First-principles data

crystal; system; functional; remark; result
gaseous Ga(SH); name: (sulfanyl)gallium; G0W0@ωB97X-D3(BJ)//ωB97X-D3(BJ); -; vertical ionization energy from occupied level 1 (counted from the HOMO, degenerate levels as one) 8.8 eV
gaseous GeMe2I; name: iododimethylgermanium; G0W0@ωB97X-D3(BJ)//ωB97X-D3(BJ); not checked against measurements; "vertical ionization energy from occupied level 1 (counted from the HOMO, degenerate levels as one) 8.0 eV; vertical ionization energy from occupied level 2 (counted from the HOMO, degenerate levels as one) 9.5 eV; vertical ionization energy from occupied level 3 (counted from the HOMO, degenerate levels as one) 9.6 eV; vertical ionization energy from occupied level 4 (counted from the HOMO, degenerate levels as one) 9.9 eV; vertical ionization energy from occupied level 5 (counted from the HOMO, degenerate levels as one) 10.7 eV; vertical ionization energy from occupied level 6 (counted from the HOMO, degenerate levels as one) 11.1 eV"
gaseous RuClBr2; name: dibromochlororuthenium; G0W0@ωB97X-D3(BJ)//ωB97X-D3(BJ); not checked against measurements; "vertical ionization energy from occupied level 1 (counted from the HOMO, degenerate levels as one) 9.6 eV; vertical ionization energy from occupied level 2 (counted from the HOMO, degenerate levels as one) 9.9 eV; vertical ionization energy from occupied level 3 (counted from the HOMO, degenerate levels as one) 10.3 eV; vertical ionization energy from occupied level 4 (counted from the HOMO, degenerate levels as one) 10.6 eV; vertical ionization energy from occupied level 5 (counted from the HOMO, degenerate levels as one) 10.6 eV; vertical ionization energy from occupied level 6 (counted from the HOMO, degenerate levels as one) 10.6 eV"
gaseous RhS2; name: rhodium disulfide; G0W0@ωB97X-D3(BJ)//ωB97X-D3(BJ); "not checked against measurements; a ground state's spin is unsure; a species has a lower, rearranged form"; "vertical ionization energy from occupied level 1 (counted from the HOMO, degenerate levels as one) 9.0 eV; vertical ionization energy from occupied level 2 (counted from the HOMO, degenerate levels as one) 9.0 eV; vertical ionization energy from occupied level 3 (counted from the HOMO, degenerate levels as one) 9.0 eV; vertical ionization energy from occupied level 4 (counted from the HOMO, degenerate levels as one) 9.1 eV; vertical ionization energy from occupied level 5 (counted from the HOMO, degenerate levels as one) 9.7 eV; vertical ionization energy from occupied level 6 (counted from the HOMO, degenerate levels as one) 10.1 eV"
gaseous ZnH(SiMe3); name: hydrido(trimethylsilyl)zinc; G0W0@ωB97X-D3(BJ)//ωB97X-D3(BJ); -; vertical ionization energy from occupied level 1 (counted from the HOMO, degenerate levels as one) 8.7 eV
gaseous OsI2; name: osmium diiodide; G0W0@ωB97X-D3(BJ)//ωB97X-D3(BJ); not checked against measurements; "vertical ionization energy from occupied level 1 (counted from the HOMO, degenerate levels as one) 8.7 eV; vertical ionization energy from occupied level 2 (counted from the HOMO, degenerate levels as one) 9.2 eV; vertical ionization energy from occupied level 3 (counted from the HOMO, degenerate levels as one) 9.9 eV; vertical ionization energy from occupied level 4 (counted from the HOMO, degenerate levels as one) 10.5 eV; vertical ionization energy from occupied level 5 (counted from the HOMO, degenerate levels as one) 10.7 eV; vertical ionization energy from occupied level 6 (counted from the HOMO, degenerate levels as one) 10.7 eV"
gaseous Hf(OMe)4(CO); name: carbonyltetramethoxohafnium; G0W0@ωB97X-D3(BJ)//ωB97X-D3(BJ); not checked against measurements; "vertical ionization energy from occupied level 1 (counted from the HOMO, degenerate levels as one) 9.9 eV; vertical ionization energy from occupied level 2 (counted from the HOMO, degenerate levels as one) 10.2 eV; vertical ionization energy from occupied level 3 (counted from the HOMO, degenerate levels as one) 10.6 eV; vertical ionization energy from occupied level 4 (counted from the HOMO, degenerate levels as one) 11.1 eV; vertical ionization energy from occupied level 5 (counted from the HOMO, degenerate levels as one) 14.1 eV; vertical ionization energy from occupied level 6 (counted from the HOMO, degenerate levels as one) 15.0 eV"
gaseous Hf(SiH3)4; name: tetrakis(silyl)hafnium; G0W0@ωB97X-D3(BJ)//ωB97X-D3(BJ); not checked against measurements; "vertical ionization energy from occupied level 1 (counted from the HOMO, degenerate levels as one) 9.3 eV; vertical ionization energy from occupied level 2 (counted from the HOMO, degenerate levels as one) 11.2 eV; vertical ionization energy from occupied level 3 (counted from the HOMO, degenerate levels as one) 12.5 eV; vertical ionization energy from occupied level 4 (counted from the HOMO, degenerate levels as one) 17.6 eV"
gaseous P(vinyl); name: vinylphosphorus; G0W0@ωB97X-D3(BJ)//ωB97X-D3(BJ); -; "vertical ionization energy from occupied level 1 (counted from the HOMO, degenerate levels as one) 9.6 eV; vertical ionization energy from occupied level 2 (counted from the HOMO, degenerate levels as one) 10.2 eV; vertical ionization energy from occupied level 3 (counted from the HOMO, degenerate levels as one) 11.5 eV; vertical ionization energy from occupied level 4 (counted from the HOMO, degenerate levels as one) 14.7 eV; vertical ionization energy from occupied level 5 (counted from the HOMO, degenerate levels as one) 15.2 eV; vertical ionization energy from occupied level 6 (counted from the HOMO, degenerate levels as one) 18.0 eV"
gaseous Ru(allyl)2; name: bis(allyl)ruthenium; G0W0@ωB97X-D3(BJ)//ωB97X-D3(BJ); "not checked against measurements; a ground state's spin is unsure"; "vertical ionization energy from occupied level 1 (counted from the HOMO, degenerate levels as one) 7.1 eV; vertical ionization energy from occupied level 2 (counted from the HOMO, degenerate levels as one) 7.6 eV; vertical ionization energy from occupied level 3 (counted from the HOMO, degenerate levels as one) 7.8 eV; vertical ionization energy from occupied level 4 (counted from the HOMO, degenerate levels as one) 8.8 eV; vertical ionization energy from occupied level 5 (counted from the HOMO, degenerate levels as one) 9.6 eV; vertical ionization energy from occupied level 6 (counted from the HOMO, degenerate levels as one) 10.5 eV"
gaseous SbHBr; name: bromohydridoantimony; G0W0@ωB97X-D3(BJ)//ωB97X-D3(BJ); not checked against measurements; "vertical ionization energy from occupied level 1 (counted from the HOMO, degenerate levels as one) 8.5 eV; vertical ionization energy from occupied level 2 (counted from the HOMO, degenerate levels as one) 10.1 eV; vertical ionization energy from occupied level 3 (counted from the HOMO, degenerate levels as one) 10.3 eV; vertical ionization energy from occupied level 4 (counted from the HOMO, degenerate levels as one) 10.9 eV; vertical ionization energy from occupied level 5 (counted from the HOMO, degenerate levels as one) 11.4 eV; vertical ionization energy from occupied level 6 (counted from the HOMO, degenerate levels as one) 12.6 eV"
gaseous RuMe(CO); name: carbonyl(methyl)ruthenium; G0W0@ωB97X-D3(BJ)//ωB97X-D3(BJ); not checked against measurements; "vertical ionization energy from occupied level 1 (counted from the HOMO, degenerate levels as one) 7.5 eV; vertical ionization energy from occupied level 2 (counted from the HOMO, degenerate levels as one) 8.0 eV; vertical ionization energy from occupied level 3 (counted from the HOMO, degenerate levels as one) 8.2 eV; vertical ionization energy from occupied level 4 (counted from the HOMO, degenerate levels as one) 8.5 eV; vertical ionization energy from occupied level 5 (counted from the HOMO, degenerate levels as one) 8.9 eV; vertical ionization energy from occupied level 6 (counted from the HOMO, degenerate levels as one) 10.1 eV"
gaseous PtCl3; name: platinum trichloride; G0W0@ωB97X-D3(BJ)//ωB97X-D3(BJ); not checked against measurements; "vertical ionization energy from occupied level 1 (counted from the HOMO, degenerate levels as one) 10.4 eV; vertical ionization energy from occupied level 2 (counted from the HOMO, degenerate levels as one) 10.6 eV; vertical ionization energy from occupied level 3 (counted from the HOMO, degenerate levels as one) 10.8 eV; vertical ionization energy from occupied level 4 (counted from the HOMO, degenerate levels as one) 11.0 eV; vertical ionization energy from occupied level 5 (counted from the HOMO, degenerate levels as one) 11.5 eV; vertical ionization energy from occupied level 6 (counted from the HOMO, degenerate levels as one) 11.6 eV"
gaseous Sb(NCO)3; name: tris(isocyanato)antimony; G0W0@ωB97X-D3(BJ)//ωB97X-D3(BJ); -; vertical ionization energy from occupied level 1 (counted from the HOMO, degenerate levels as one) 10.9 eV
gaseous MoH6; name: molybdenum hexahydride; G0W0@ωB97X-D3(BJ)//ωB97X-D3(BJ); not checked against measurements; "vertical ionization energy from occupied level 1 (counted from the HOMO, degenerate levels as one) 10.7 eV; vertical ionization energy from occupied level 2 (counted from the HOMO, degenerate levels as one) 11.6 eV; vertical ionization energy from occupied level 3 (counted from the HOMO, degenerate levels as one) 12.0 eV; vertical ionization energy from occupied level 4 (counted from the HOMO, degenerate levels as one) 14.1 eV"
gaseous ZnHMe; name: hydrido(methyl)zinc; G0W0@ωB97X-D3(BJ)//ωB97X-D3(BJ); -; vertical ionization energy from occupied level 1 (counted from the HOMO, degenerate levels as one) 10.1 eV
gaseous Ir(MeCp)(C2H4); name: (ethylene)(methylcyclopentadienyl)iridium; G0W0@ωB97X-D3(BJ)//ωB97X-D3(BJ); not checked against measurements; "vertical ionization energy from occupied level 1 (counted from the HOMO, degenerate levels as one) 7.0 eV; vertical ionization energy from occupied level 2 (counted from the HOMO, degenerate levels as one) 7.6 eV; vertical ionization energy from occupied level 3 (counted from the HOMO, degenerate levels as one) 8.2 eV; vertical ionization energy from occupied level 4 (counted from the HOMO, degenerate levels as one) 9.6 eV; vertical ionization energy from occupied level 5 (counted from the HOMO, degenerate levels as one) 10.5 eV; vertical ionization energy from occupied level 6 (counted from the HOMO, degenerate levels as one) 12.1 eV"
gaseous Zn(OH); name: hydroxozinc; G0W0@ωB97X-D3(BJ)//ωB97X-D3(BJ); not checked against measurements; "vertical ionization energy from occupied level 1 (counted from the HOMO, degenerate levels as one) 8.6 eV; vertical ionization energy from occupied level 2 (counted from the HOMO, degenerate levels as one) 10.8 eV; vertical ionization energy from occupied level 3 (counted from the HOMO, degenerate levels as one) 11.2 eV; vertical ionization energy from occupied level 4 (counted from the HOMO, degenerate levels as one) 11.9 eV; vertical ionization energy from occupied level 5 (counted from the HOMO, degenerate levels as one) 15.0 eV; vertical ionization energy from occupied level 6 (counted from the HOMO, degenerate levels as one) 17.6 eV"
gaseous W(CO)3; name: tricarbonyltungsten; G0W0@ωB97X-D3(BJ)//ωB97X-D3(BJ); not checked against measurements; "vertical ionization energy from occupied level 1 (counted from the HOMO, degenerate levels as one) 7.9 eV; vertical ionization energy from occupied level 2 (counted from the HOMO, degenerate levels as one) 8.2 eV; vertical ionization energy from occupied level 3 (counted from the HOMO, degenerate levels as one) 14.1 eV; vertical ionization energy from occupied level 4 (counted from the HOMO, degenerate levels as one) 14.7 eV; vertical ionization energy from occupied level 5 (counted from the HOMO, degenerate levels as one) 14.9 eV; vertical ionization energy from occupied level 6 (counted from the HOMO, degenerate levels as one) 15.3 eV"
gaseous WClBr2; name: dibromochlorotungsten; G0W0@ωB97X-D3(BJ)//ωB97X-D3(BJ); not checked against measurements; "vertical ionization energy from occupied level 1 (counted from the HOMO, degenerate levels as one) 8.4 eV; vertical ionization energy from occupied level 2 (counted from the HOMO, degenerate levels as one) 9.4 eV; vertical ionization energy from occupied level 3 (counted from the HOMO, degenerate levels as one) 11.2 eV; vertical ionization energy from occupied level 4 (counted from the HOMO, degenerate levels as one) 11.5 eV; vertical ionization energy from occupied level 5 (counted from the HOMO, degenerate levels as one) 11.8 eV; vertical ionization energy from occupied level 6 (counted from the HOMO, degenerate levels as one) 12.2 eV"
gaseous NiF3; name: nickel trifluoride; G0W0@ωB97X-D3(BJ)//ωB97X-D3(BJ); not checked against measurements; "vertical ionization energy from occupied level 1 (counted from the HOMO, degenerate levels as one) 14.2 eV; vertical ionization energy from occupied level 2 (counted from the HOMO, degenerate levels as one) 14.3 eV; vertical ionization energy from occupied level 3 (counted from the HOMO, degenerate levels as one) 14.3 eV; vertical ionization energy from occupied level 4 (counted from the HOMO, degenerate levels as one) 14.9 eV; vertical ionization energy from occupied level 5 (counted from the HOMO, degenerate levels as one) 15.2 eV; vertical ionization energy from occupied level 6 (counted from the HOMO, degenerate levels as one) 15.4 eV"
gaseous Ir(O2CH)3; name: tris(formato)iridium; G0W0@ωB97X-D3(BJ)//ωB97X-D3(BJ); not checked against measurements; "vertical ionization energy from occupied level 1 (counted from the HOMO, degenerate levels as one) 9.0 eV; vertical ionization energy from occupied level 2 (counted from the HOMO, degenerate levels as one) 9.5 eV; vertical ionization energy from occupied level 3 (counted from the HOMO, degenerate levels as one) 11.9 eV; vertical ionization energy from occupied level 4 (counted from the HOMO, degenerate levels as one) 12.2 eV; vertical ionization energy from occupied level 5 (counted from the HOMO, degenerate levels as one) 12.7 eV; vertical ionization energy from occupied level 6 (counted from the HOMO, degenerate levels as one) 13.4 eV"
gaseous LuOF; name: fluorooxolutetium; G0W0@ωB97X-D3(BJ)//ωB97X-D3(BJ); not checked against measurements; "vertical ionization energy from occupied level 1 (counted from the HOMO, degenerate levels as one) 9.2 eV; vertical ionization energy from occupied level 2 (counted from the HOMO, degenerate levels as one) 9.4 eV; vertical ionization energy from occupied level 3 (counted from the HOMO, degenerate levels as one) 13.2 eV; vertical ionization energy from occupied level 4 (counted from the HOMO, degenerate levels as one) 13.5 eV; vertical ionization energy from occupied level 5 (counted from the HOMO, degenerate levels as one) 15.5 eV; vertical ionization energy from occupied level 6 (counted from the HOMO, degenerate levels as one) 15.7 eV"
gaseous CoCp(CO)(NCMe); name: (acetonitrile)(carbonyl)(cyclopentadienyl)cobalt; G0W0@ωB97X-D3(BJ)//ωB97X-D3(BJ); "not checked against measurements; a ground state's spin is unsure"; "vertical ionization energy from occupied level 1 (counted from the HOMO, degenerate levels as one) 5.9 eV; vertical ionization energy from occupied level 2 (counted from the HOMO, degenerate levels as one) 6.3 eV; vertical ionization energy from occupied level 3 (counted from the HOMO, degenerate levels as one) 6.9 eV; vertical ionization energy from occupied level 4 (counted from the HOMO, degenerate levels as one) 8.3 eV; vertical ionization energy from occupied level 5 (counted from the HOMO, degenerate levels as one) 8.4 eV; vertical ionization energy from occupied level 6 (counted from the HOMO, degenerate levels as one) 8.8 eV"
gaseous RuI2; name: ruthenium diiodide; G0W0@ωB97X-D3(BJ)//ωB97X-D3(BJ); not checked against measurements; "vertical ionization energy from occupied level 1 (counted from the HOMO, degenerate levels as one) 9.4 eV; vertical ionization energy from occupied level 2 (counted from the HOMO, degenerate levels as one) 9.6 eV; vertical ionization energy from occupied level 3 (counted from the HOMO, degenerate levels as one) 9.7 eV; vertical ionization energy from occupied level 4 (counted from the HOMO, degenerate levels as one) 10.0 eV; vertical ionization energy from occupied level 5 (counted from the HOMO, degenerate levels as one) 10.3 eV; vertical ionization energy from occupied level 6 (counted from the HOMO, degenerate levels as one) 10.3 eV"
gaseous Ti(MeCp)Br3; name: tribromo(methylcyclopentadienyl)titanium; G0W0@ωB97X-D3(BJ)//ωB97X-D3(BJ); not checked against measurements; "vertical ionization energy from occupied level 1 (counted from the HOMO, degenerate levels as one) 9.3 eV; vertical ionization energy from occupied level 2 (counted from the HOMO, degenerate levels as one) 9.8 eV; vertical ionization energy from occupied level 3 (counted from the HOMO, degenerate levels as one) 10.6 eV; vertical ionization energy from occupied level 4 (counted from the HOMO, degenerate levels as one) 10.9 eV; vertical ionization energy from occupied level 5 (counted from the HOMO, degenerate levels as one) 11.1 eV; vertical ionization energy from occupied level 6 (counted from the HOMO, degenerate levels as one) 11.4 eV"
gaseous CoI2; name: cobalt diiodide; G0W0@ωB97X-D3(BJ)//ωB97X-D3(BJ); not checked against measurements; "vertical ionization energy from occupied level 1 (counted from the HOMO, degenerate levels as one) 10.0 eV; vertical ionization energy from occupied level 2 (counted from the HOMO, degenerate levels as one) 10.1 eV; vertical ionization energy from occupied level 3 (counted from the HOMO, degenerate levels as one) 10.3 eV; vertical ionization energy from occupied level 4 (counted from the HOMO, degenerate levels as one) 10.4 eV; vertical ionization energy from occupied level 5 (counted from the HOMO, degenerate levels as one) 10.8 eV; vertical ionization energy from occupied level 6 (counted from the HOMO, degenerate levels as one) 10.9 eV"
gaseous Ru(cod); name: (1,5-cyclooctadiene)ruthenium; G0W0@ωB97X-D3(BJ)//ωB97X-D3(BJ); not checked against measurements; "vertical ionization energy from occupied level 1 (counted from the HOMO, degenerate levels as one) 6.3 eV; vertical ionization energy from occupied level 2 (counted from the HOMO, degenerate levels as one) 7.2 eV; vertical ionization energy from occupied level 3 (counted from the HOMO, degenerate levels as one) 7.9 eV; vertical ionization energy from occupied level 4 (counted from the HOMO, degenerate levels as one) 9.1 eV; vertical ionization energy from occupied level 5 (counted from the HOMO, degenerate levels as one) 9.2 eV; vertical ionization energy from occupied level 6 (counted from the HOMO, degenerate levels as one) 10.9 eV"
gaseous MoOF; name: fluorooxomolybdenum; G0W0@ωB97X-D3(BJ)//ωB97X-D3(BJ); not checked against measurements; "vertical ionization energy from occupied level 1 (counted from the HOMO, degenerate levels as one) 8.6 eV; vertical ionization energy from occupied level 2 (counted from the HOMO, degenerate levels as one) 10.3 eV; vertical ionization energy from occupied level 3 (counted from the HOMO, degenerate levels as one) 12.8 eV; vertical ionization energy from occupied level 4 (counted from the HOMO, degenerate levels as one) 13.3 eV; vertical ionization energy from occupied level 5 (counted from the HOMO, degenerate levels as one) 13.5 eV; vertical ionization energy from occupied level 6 (counted from the HOMO, degenerate levels as one) 15.0 eV"
gaseous TaCl5(AsH3); name: (arsine)pentachlorotantalum; G0W0@ωB97X-D3(BJ)//ωB97X-D3(BJ); not checked against measurements; "vertical ionization energy from occupied level 1 (counted from the HOMO, degenerate levels as one) 10.6 eV; vertical ionization energy from occupied level 2 (counted from the HOMO, degenerate levels as one) 10.8 eV; vertical ionization energy from occupied level 3 (counted from the HOMO, degenerate levels as one) 11.5 eV; vertical ionization energy from occupied level 4 (counted from the HOMO, degenerate levels as one) 12.8 eV; vertical ionization energy from occupied level 5 (counted from the HOMO, degenerate levels as one) 13.2 eV; vertical ionization energy from occupied level 6 (counted from the HOMO, degenerate levels as one) 13.6 eV"
gaseous NbF4; name: niobium tetrafluoride; G0W0@ωB97X-D3(BJ)//ωB97X-D3(BJ); not checked against measurements; "vertical ionization energy from occupied level 1 (counted from the HOMO, degenerate levels as one) 8.9 eV; vertical ionization energy from occupied level 2 (counted from the HOMO, degenerate levels as one) 15.4 eV; vertical ionization energy from occupied level 3 (counted from the HOMO, degenerate levels as one) 15.7 eV; vertical ionization energy from occupied level 4 (counted from the HOMO, degenerate levels as one) 16.1 eV; vertical ionization energy from occupied level 5 (counted from the HOMO, degenerate levels as one) 16.8 eV; vertical ionization energy from occupied level 6 (counted from the HOMO, degenerate levels as one) 17.5 eV"
gaseous AlMe2(dmae); name: (2-dimethylaminoethoxo)dimethylaluminium; G0W0@ωB97X-D3(BJ)//ωB97X-D3(BJ); -; vertical ionization energy from occupied level 1 (counted from the HOMO, degenerate levels as one) 9.0 eV